Simulation summary

Compound, Space group, System, Theory, Remark, Result
purple gold, Fm-3m, "migration of the S interstitial, S on the Au sublattice in equilibrium, displaced Au ejected, ambient 1 bar of S2, dilute-limit, compound formation neglected", r²SCAN+rVV10 + harmonic transition-state theory on rescaled r²SCAN geometries and vibrations, "not checked against measurements; the lowest interstitial has a host atom off its site, which may take a high barrier to reach; in the undisturbed crystal it would dissolve less, bind to vacancies more strongly and perhaps move faster", log10 permeability in atoms/(m·s) at 100 °C -5.1; log10 permeability in atoms/(m·s) at 400 °C 5.6; log10 permeability in atoms/(m·s) at 800 °C 10.6
(N2)_i in a-GaZnO (Ga:Zn = 1:1), -, mean over near-void sites, r²SCAN + transition-state theory, a learned potential made the glass; not checked against measurements; a lower hop is often missed; one hop doesn't show how mobile it is, "log10 of the lowest-barrier hop rate per second for N2 migration, charge 0, at 100 °C -7.9; log10 of the lowest-barrier hop rate per second for N2 migration, charge 0, at 250 °C -2.1; log10 of the lowest-barrier hop rate per second for N2 migration, charge 0, at 400 °C 1.1"
baddeleyite (zirconium dioxide), -, "Ga–Al complex (Ga_Zr–Al_Zr), charge -1, spin 1/2, about C1 symmetry, nucleus: O with 1 Al at 1.95 Å and 2 Zr at 2.04 to 2.05 Å, 2.38 Å from the atom with the most spin", r²SCAN on HSE06 geometries, this charge is never the stable one; in a test radical the isotropic part was over 25% off the all-electron value, a_iso(¹⁷O) -30.3 MHz; electron–nuclear dipolar coupling constant T for ¹⁷O (A∥ = A_iso + 2T) -21.1 MHz
amorphous InGaZnO4 (cooled at 3 K/ps), -, "O atom (bonded to 1 In and 2 Zn; 3.75 Å from the defect) at interstitial H (charge +1; as a hydroxyl; nearest metals Ga at 2.5 Å, In at 2.7 Å, Ga at 2.9 Å, In at 3.1 Å and Zn at 3.1 Å)", DFT-r2SCAN, such values missed their lab check; a learned potential made the glass, ¹⁷O C_Q 4.39 MHz; quadrupole asymmetry parameter η 0.53
"Hf0.5Zr0.5O2:(Ga,P) in the polar Pca2₁ phase, on 3.12% and 3.12% of cation sites respectively", -, "unstressed, disorder represented by a single Hf15Zr15GaPO64 quasirandom cell", DFT-r2SCAN, not checked against measurements, arithmetic mean of the Voigt and Reuss bulk moduli 186 GPa; shear modulus (Voigt–Reuss–Hill average) 93 GPa
"substrate-free TiO2 film (tetragonal rutile, P42/mnm) with (110) orientation and 6 layers of cations", -, "2×1 in-plane supercell, bare slab, 1 Be replacing Ti plus 1 O vacancy in a 38 Å² cell, dopants in the topmost cation layer", one-shot HSE06 on r²SCAN+rVV10 orbitals and geometries, not checked against measurements; one-shot gaps come out too wide in this compound; the k-mesh can miss a band edge, electron affinity of the surface near the dopants 4.49 eV; depth of the conduction band minimum below the vacuum level of the far face 4.39 eV; calculated Eg (counting any surface states) 3.93 eV
zircon-type ZrSiO4, -, "migration of the As interstitial, path: the lowest for long-range travel along one line, charge +3", DFT-PBEsol, a rival form or path lies close; not checked against measurements, "minimum eigenvalue of ΔPij = Pij(saddle) − ⟨Pij(ground state)⟩, averaged over orientations, P being the elastic dipole tensor (positive for expansion) -4.2 eV; middle eigenvalue of ΔP = P_saddle − ⟨P_ground state⟩, with ⟨ ⟩ the average over orientations (positive for lattice expansion) -2.0 eV; maximum eigenvalue of the elastic dipole difference P_saddle − ⟨Pgs⟩, with ⟨ ⟩ the average over orientations (positive = expansive) 3.9 eV"
"hydroxylated monoclinic HfO2(-111), with 2.3 terminal OH and 2.3 bridging OH per nm²", -, "surface Hf atom (bonded to 6 O, and to N of the adsorbate; 1.7 Å below the adsorbate-free surface's top heavy atom) beside intact adsorbed NH, coverage 0.76 per nm²", PBEsol ΔSCF on r²SCAN+rVV10 geometries, "its lab check passed, but had no case like this; its calibration, in a metal, may not carry over; less sure for a transition metal in a compound", "Hf 4f7/2 BE (vs. E_vac of the adsorbate-free surface, one-point calibration to experiment) 20.88 eV"
As in place of one Ti atom 4.2 Å below the Si-terminated C49-TiSi2(021) surface, -, axes a < c < b, r²SCAN+rVV10 on rescaled rev-vdW-DF2 geometries, the same calculation in rev-vdW-DF2 missed its lab check on pure metals; the real surface would probably be partly covered by its own adatoms, E_form(As_Ti) with respect to AsH3(g) − 3/2 H2(g) and solid Ti 4.43 eV
Mo3Al, Pm-3n, "Bi diffusion via vacancies, Mo-substitutional, in a pair with V_Mo, rich limits at Δμi = 0 or zero vacancy formation energy, whichever is reached first, without other compounds", DFT-r2SCAN, this method missed its lab check; an upper bound; diffusion in real samples may be far faster, "Ea for diffusion, equilibrium cv, Mo-rich 5.44 eV; Ea for diffusion, equilibrium cv, Al-rich 5.10 eV"
"amorphous multicomponent oxide with In, Ga and Zn cations in a mole ratio of 1:2:1", -, "O atom (bonded to 1 In, 1 Ga and 1 Zn; 3.04 Å from the defect) at an O vacancy holding one H (charge +1; as H on metal; the missing O was bonded to 1 In and 2 Ga; nearest metals Ga at 1.9 Å, In at 2.1 Å, Ga at 2.4 Å, Zn at 2.8 Å and In at 3.6 Å)", DFT-r2SCAN, such values missed their lab check; a learned potential made the glass, ¹⁷O C_Q 6.08 MHz; quadrupole asymmetry parameter η 0.58
otherwise bare InAs(110), -, "reaction Ga(CH3)2* → GaCH3* + CH3* (decomposition of an adsorbed fragment; the group's CH3 moves to a surface In atom that is bonded to its site, and its Ga atom bonds to a surface As atom that is two bonds from its site) at two bonded surface atoms (In-CH3 and As-Ga(CH3)2), 1.57 nm² surface cell", RPBE//r²SCAN+rVV10, not checked against measurements, energy change of the reaction 0.47 eV; reaction energy for forming the product at the most favorable site found 0.16 eV
"amorphous multicomponent oxide with In, Ga and Zn cations in a mole ratio of 5:1:6", -, "O atom (bonded to 3 In and 1 Zn; 3.53 Å from the defect) at an O vacancy (charge +2; the missing O was bonded to 2 In and 2 Zn; nearest metals In at 2.2 Å, Zn at 2.5 Å, Zn at 2.5 Å, Zn at 2.9 Å and Zn at 3.2 Å)", LAK on r²SCAN geometries, "such values missed their lab check; a learned potential made the glass; includes a lasting rearrangement of the glass; the sign means little, as η is near 1", ¹⁷O C_Q 2.54 MHz
zinc blende GaN co-doped with 8.33% Li and 8.33% P on the cation sites, -, "unstressed, disorder represented by a single Ga40Li4P4N48 quasirandom cell", HSE06 on r²SCAN+rVV10 geometries, not checked against measurements, total energy relative to the wurtzite structure -57.2 meV per formula unit
ZrC, Fm-3m, O trapped at a vacancy of C, r²SCAN+rVV10 on rescaled r²SCAN geometries, not checked against measurements, log₁₀ cv for 50% O trapping at 100 °C (cv in vacancies per host atom) -61.8; log₁₀ cv for 50% O trapping at 400 °C (cv in vacancies per host atom) -33.7; log₁₀ cv for 50% O trapping at 800 °C (cv in vacancies per host atom) -20.7
α-PdCl2 (110) surface, -, "reaction PdH2* → Pd vacancy + PdH2(g) at a top Pd atom (originally bonded to 4 Cl), 1.55 nm² surface cell", HSE06-D3(BJ)//r²SCAN+rVV10, not checked against measurements; a state may be metastable, energy required for desorption of the etch product 3.82 eV
InAl3P4, P-43m, "interstitial H, an ordered alloy", DFT-HSE06, a lower state may be missing, highest stable charge state 1 e; q_min (lowest stable charge state) -1 e
"amorphous multicomponent oxide with In, Ga and Zn cations in a mole ratio of 2:3:1", -, "O atom (bonded to 3 In and 1 Zn; 2.72 Å from the defect) at an O vacancy (charge 0; the missing O was bonded to 1 In, 1 Ga and 2 Zn; nearest metals Ga at 1.3 Å, Zn at 1.8 Å, Zn at 1.9 Å, In at 2.4 Å and In at 3.3 Å)", DFT-r2SCAN, not checked against measurements; a learned potential made the glass; with the core hole its sign may differ, "initial-state contribution to the O 1s binding energy shift from the average over O atoms in the defect-free film -0.35 eV; O 1s BE shift (initial state only, same atom, defective minus pristine) -0.18 eV"
H-terminated Si(001)-(2×1) under +1.5% in-plane strain, -, "neutral S atom on Si's site, 2.44 nm² surface cell", rev-vdW-DF2//r²SCAN+rVV10, r2SCAN+rVV10 missed its lab check; includes a rearrangement of the surface; may include the trapping of the dopant's carrier, "segregation energy from layer 9 to the surface layer, negative if favorable -0.39 eV; E(layer 2) − E(layer 9) -0.17 eV; E_seg, 9th → 3rd layer, between dimer rows (negative if favorable) 0.16 eV; E_seg, 9th → 3rd layer, under a dimer row (negative if favorable) -0.24 eV"
InAlP2 (P-4m2) with Si on 6.25% of the P sites (1.4×10²¹ cm⁻³), -, "ordered alloy, periodic array of neutral dopants, at the undoped r2SCAN lattice, no spin-orbit coupling", HSE06 on r²SCAN geometries, not checked against measurements; its carriers are neither clearly free nor bound, calculated HOMO–LUMO gap of the doped supercell over the sampled k-points 0.101 eV
surface reaction SiH2Cl2(ads) → SiH2Cl(ads) + Cl(ads) on Ni/Si-terminated NiSi(111) initially covered with PF3 at 2.6 per nm², -, surface cell area 1.16 nm², rev-vdW-DF2, this method missed its lab check on clean surfaces' barriers; the saddle is mainly another motion than the bond's breaking; the clean surface's value is doubtful, "transition-state energy relative to that on the clean surface, both referenced to the gas phase 0.32 eV"
"As dangling-bond site (back-bonded to one As, one Ga and one In) with the As replaced by S, near the Al2O3/As-terminated In0.5Ga0.5As(001) interface", -, "bottom As-terminated (001) In0.5Ga0.5As/Al2O3 interface #2, site 1.3 Å into In0.5Ga0.5As", HISS, one site in one model; one charge is only metastable; the same calculation in HSE06 missed its lab check, (0/-1) charge transition level above the VBM of In0.5Ga0.5As 0.90 eV; (0/-2) charge transition level above the VBM of In0.5Ga0.5As 0.85 eV
gallium(III) arsenide, -, "substitutional Sn impurity at the As site (Sn_As), charge 0, spin 1/2, about C1 symmetry, nucleus: Ga with 3 As at 2.45 to 2.46 Å and 1 Sn at 2.54 Å, 2.54 Å from the atom with the most spin", DFT-HSE06, "probably depends on the cell's size; sensitive to the k-mesh; rough, as it's sensitive to the k-mesh; the isotropic part lacks core polarization", gallium-69 contact hyperfine constant -43.6 MHz; axial hyperfine coupling constant b of ⁶⁹Ga (with A∥ = a + 2b) -0.85 MHz
HZO, Pc, "W–La complex (W_Hf–La_Zr), polar orthorhombic phase, Hf and Zr in alternate (001) planes, charge -2, spin 3/2, about C1 symmetry, nucleus: Zr with 7 O at 2.05 to 2.25 Å, 3.38 Å from the atom with the most spin", DFT-HSE06, hardly checked against measurements for such a metal; the isotropic part lacks core polarization, ⁹¹Zr anisotropic hyperfine coupling constant b (A∥ = a + 2b) 0.27 MHz
"the aqueous cleavage of the Sn-O bond of Sn(OH)3-OGa(OH)2(H2O) (a cluster model of an oxide of In, Ga, Zn or Sn, such as IGZO or ITO) by HCl", -, "3 further explicit waters, etchant at 1 mol/L, its parts already together, a path on which the metal first binds the new group", LC-ωPBE-D3(BJ)/SMD//B3LYP-D4, "this method missed its lab check; the change with temperature is unreliable; the metal has fewer neighbors than in many solids, so may react far more easily than its film; the metal may hold too few waters; ωB97M-V's barriers on metals are below measured ones; forms with a further bridge, which can be much lower, were left out", log10 of the reaction rate per bond in 1/s from the Eyring equation at 80 °C with the preassociated etchant complex at 1 M 4.8
amorphous gallium zinc oxide with an atomic Ga:Zn ratio of 1:2, -, "O atom (neighbours Zn at 1.92 Å (which has 4 O), Zn at 1.93 Å (4 O), Zn at 2.02 Å (3 O), Zn at 2.06 Å (5 O); 3.53 Å from the defect) at an O vacancy (charge 0; the missing O was bonded to 1 Ga and 3 Zn; nearest metals Zn at 1.7 Å, Zn at 1.8 Å, Zn at 1.9 Å, Ga at 3.0 Å and Zn at 3.2 Å), 1 eV line broadening, absolute energy scale set by the measured peak of ZnO", LAK with a full core hole on r²SCAN geometries, such values missed their lab check; a learned potential made the glass; includes a lasting rearrangement of the glass, oxygen K-edge XAS onset (0.25 Mb cross-section threshold) 531.72 eV; normalized first moment of the O K-edge XAS spectrum over 528–548 eV 538.60 eV; O K-edge XAS peak position (1st of 2 peaks) 537.0 eV; hν at the 2nd of 2 O K-edge absorption maxima 545.7 eV
GaP (space group F-43m) doped with Sn to 1.5×10²¹ cm⁻³ (6.25% substitution of Ga), -, "periodically doped with neutral impurities, r2SCAN cell parameters from before doping, excluding SOC", HSE06 on r²SCAN geometries, not checked against measurements, position of the L conduction-band minimum relative to Ec before doping 0.238 eV; shift of the L-point conduction band valley relative to EC after doping 0.036 eV; CBM-referenced Gamma-valley energy of the dopant-free host 0.505 eV; doping-induced change in the conduction valley offset EΓ − Ec 0.042 eV
surface reaction RuCl4* + H* ⟶ RuCl3* + HCl* on the Al/Ru-terminated RuAl(110) slab, -, -, rev-vdW-DF2, "this method missed its lab check; only an estimate, as no saddle converged", transition-state energy relative to the separately adsorbed reactants 2.36 eV
cubic Y2O3, Ia-3, "Ti on Y's site, in its lowest form at each charge", DFT-r2SCAN, not checked against measurements, acceptor ionization energy (0/−) 4.54 eV; pressure coefficient of ε(0/-1) − EV 41 meV/GPa; d[EC − ε(0/-1)]/dP -14 meV/GPa
an O vacancy near the interface of SiO2 on Si(001), -, "3.1 Å into the amorphous SiO2 from interface 2, at a site bonded to 2 Si, Fermi level at the VBM of Si, against O2 molecules", DFT-HSE06, one site in one model; the carrier is trapped on other atoms nearby; its rebonding leaves an atom further out short of a bond; the defect moves or rebonds away from this site; not checked against measurements, formation energy of the defect with charge q = +1 6.74 eV
CHCHCHCC(ads) on Ir(100), -, -, RPBE//rev-vdW-DF2, the same calculation in rev-vdW-DF2 missed its lab check, formation energy ΔEf with respect to gaseous CH4 and H2 5.85 eV
Si, Fd-3m, "interstitial Co at the intrinsic stacking fault on (111), charge +1", PBEsol on r²SCAN geometries, not checked against measurements; an electronic state is unsure, "E_seg at the most favorable fault site, negative for attraction to the fault -0.424 eV; fault segregation energy on the r2SCAN ground-state site near the fault, not the most stable site in this method, negative means binding 0.004 eV"